- Rh(CO) on MnP-type RhSi(011), Si-terminated, in the b < a < c axis setting: r²SCAN+rVV10//rev-vdW-DF2 (remark: the same calculation in rev-vdW-DF2 missed its lab check) formation energy (against Rh(s), CH4(g), H2O(g) and H2(g)) 1.54 eV
- amorphous mixed oxide of indium, gallium and zinc in the atomic proportions 1:1:2, O atom (bonded to 1 Ga and 2 Zn; 3.00 Å from the defect) at interstitial H (charge +1; as a hydroxyl; nearest metals In at 2.5 Å, Zn at 2.5 Å, Zn at 2.5 Å, Ga at 2.9 Å and In at 3.2 Å): LAK on r²SCAN geometries (remark: such values missed their lab check; a learned potential made the glass) quadrupole coupling C_Q of ¹⁷O 3.95 MHz
- amorphous mixed oxide of indium, gallium and zinc in the atomic proportions 2:1:1, O atom (bonded to 3 In at 2.06 to 2.15 Å), defect-free, quenched sample 4: DFT (r2SCAN) (remark: such values missed their lab check; a learned potential made the glass) quadrupole coupling C_Q of ¹⁷O 5.48 MHz, field-gradient asymmetry η 0.45
- cubic In2O3, substitutional magnesium impurity at the indium site, C2-symmetric In site, charge +1: DFT-PBEsol on-site force constant of Mg (softest direction) 7.4 eV/Å², on-site force constant of Mg (intermediate direction) 10.8 eV/Å², on-site force constant of Mg (stiffest direction) 11.6 eV/Å²
- wurtzite Al0.67Sc0.33N co-doped with Zn on 8.33% of cation sites and O on 8.33% of anion sites, stress-free, one quasi-random Al28Sc16Zn4N44O4 cell: hybrid DFT (HSE06) (remark: this method missed its lab check) calculated band gap (counting any defect levels) 4.19 eV
- dimerized Si(100) (2×1) with a monolayer of H, one on each dimer atom, Hf atom (in C9H24HfN3; bonded to 3 N, and to Si of the surface) of the adsorbed product of the step Si-H* + Hf(NEtMe)4 → Si-Hf(NEtMe)3* + HNEtMe, coverage 0.85 per nm²: HSE06 ΔSCF on r²SCAN+rVV10 geometries (remark: not checked against measurements; the product may have lower forms; less sure for a transition metal in a compound) core-level Hf 4f7/2 binding-energy shift (relative to Hf bonded to 4 N in gaseous Hf(NEtMe)4) -0.14 eV
- AlN in the amorphous state, reaction Al-N + H2 → Al-H + H-N of one molecule with one Al-N bond, at one 1.97 Å bond picked as typical, with the attacked Al bonded to 4 N, and the leaving N to 4 Al at angles of 89°, 107° and 112° to the bond: rev-vdW-DF2 on r²SCAN+rVV10 geometries (remark: barely checked against measurements; a learned potential made the glass; other bonds change too; probably about 0.2 eV too low, to judge by coupled cluster on molecules; the search is unsure in glasses with a metal; leaves out any barrier to the bond's final parting) transition-state energy (relative to the free gas and the empty glass) 2.55 eV, activation barrier (from the molecule's lowest state beside the bond) 1.27 eV
- aqueous [CoF2(H2O)4]⁺, octahedral, singlet: ωB97M-V/SMD//B3LYP-D4 with no outer waters HOMO energy -11.761 eV, LUMO energy (may be a diffuse state) -0.747 eV, continuum solvation energy -371.1 kJ/mol, dipole moment (about the center of mass) 5.05 D